{"formula": "Pca2₁ ZrO₂ with Gd on 3.12% and Nb on 3.12% of the cation sites", "case": "zero external stress, one Zr₃₀GdNbO₆₄ SQS supercell, one domain, index 1 for the long axis and 3 for the polar axis, pointing along P relative to fluorite", "xc": "HSE06 hybrid DFT", "remark": "not checked against measurements", "d33 piezoelectric coefficient [pm/V]": -1.7, "d31 piezoelectric coefficient [pm/V]": -5.5, "d32 piezoelectric coefficient [pm/V]": -2.5, "d15 piezoelectric coefficient [pm/V]": -4.5, "d24 piezoelectric coefficient [pm/V]": 7.8, "effective piezoelectric coefficient d33,f of a clamped film along c [pm/V]": -3.88}
{"formula": "Al₅Mo", "sg": "#167", "case": "0.2 at.% Mo-rich", "xc": "r2SCAN + transition-state theory with r2SCAN vibrations", "remark": "this method missed its lab check on diffusion in compounds; a lower path may exist", "Arrhenius activation energy of the basal-plane mass-transport diffusion coefficient of Al (not the tracer coefficient) at 300 °C [eV]": 1.05, "log10 D of Al (D in cm²/s, net transport, not tracer) at 100 °C, perpendicular to the c axis": -16.7, "log10 D of Al (D in cm²/s, net transport, not tracer) at 300 °C, perpendicular to the c axis": -11.8, "log10 D of Al (D in cm²/s, net transport, not tracer) at 400 °C, perpendicular to the c axis": -10.4, "D0,⟂c(Al), net-transport diffusion coefficient, not tracer [cm²/s]": 0.003, "basal-plane activation volume ΔV* of the net-transport diffusion coefficient of Al (not the tracer coefficient) [atomic volumes]": 0.82}